With HSE06 on r2SCAN geometries, we obtain for an O atom (bonded to 1 In, 1 Ga and 1 Zn; 2.46 Å from the defect) at interstitial H (charge -1; as H on metal; nearest metals Ga at 1.5 Å, Zn at 2.3 Å, Ga at 2.5 Å, Ga at 2.9 Å and Zn at 3.0 Å) in non-crystalline InGaZnO4 (remark: such values missed their lab check; a learned potential made the glass; the structure isn't a minimum in HSE06; usually not the lowest form at this charge) a ¹⁷O quadrupolar coupling constant C_Q of 5.41 MHz.
Calculations on an O atom (bonded to 1 In, 1 Ga and 1 Zn; 3.13 Å from the defect) at interstitial H (charge -1; as H on metal; nearest metals Zn at 1.7 Å, In at 1.9 Å, In at 3.0 Å, In at 3.3 Å and Ga at 3.4 Å) in amorphous phase of In-Ga-Zn-O with 3:1:1 cation stoichiometry with r2SCAN (remark: such values missed their lab check; a learned potential made the glass; usually not the lowest form at this charge) yield a ¹⁷O quadrupolar coupling constant C_Q of -3.20 MHz and an EFG asymmetry parameter η of 0.77.
Calculations on an O atom (bonded to 3 In; 4.00 Å from the defect) at an O vacancy (charge 0; the missing O was bonded to 2 In and 1 Ga; nearest metals Ga at 1.8 Å, In at 2.1 Å, In at 2.6 Å, In at 3.1 Å and In at 3.2 Å) in amorphous phase of In-Ga-Zn-O with 10:1:1 cation stoichiometry with LAK on r2SCAN geometries (remark: such values missed their lab check; a learned potential made the glass; it may ionize in a larger cell; the sign means little, as η is near 1) yield a ¹⁷O quadrupolar coupling constant C_Q of 2.65 MHz.
Calculations on an O atom (bonded to 2 In and 1 Ga; 3.80 Å from the defect) at an O vacancy holding one H (charge +1; as H on metal; the missing O was bonded to 1 In and 2 Ga; nearest metals Ga at 1.8 Å, In at 1.9 Å, Ga at 2.2 Å, Ga at 3.6 Å and Ga at 3.7 Å) in amorphous phase of In-Ga-Zn-O with 1:2:1 cation stoichiometry with LAK on r2SCAN geometries (remark: such values missed their lab check; a learned potential made the glass; includes a lasting rearrangement of the glass) yield a ¹⁷O quadrupolar coupling constant C_Q of 4.60 MHz.